{"compound": "surface reaction SiH3Cl_ads → SiH3_ads + Cl_ads on NiSi(111), Ni/Si termination", "method": "harmonic transition-state theory on optB88-vdW//rev-vdW-DF2", "remark": "the same calculation in rev-vdW-DF2 missed its lab check on barriers; a lower path, on which other bonds change too, may exist", "log10 k_fwd (s⁻¹) at 200 °C": 6.1, "log10 k_fwd (s⁻¹) at 300 °C": 7.1, "log10 k_fwd (s⁻¹) at 400 °C": 7.8, "log10 k_b (s⁻¹ per site, unit coverages) at 300 °C": -3.8, "log10 of the probability of reaction per surface impingement from the gas at 300 °C": -4.5}